Computed values

crystal	space group	functional	resistivity–mean free path product along the worst axis [×10⁻¹⁶ Ω m²]
Y2RuPdGa4	Amm2, no. 38	DFT (r2SCAN)	20.4
Zn2GaSiAs4	I-42m, no. 121	DFT (r2SCAN)	32.3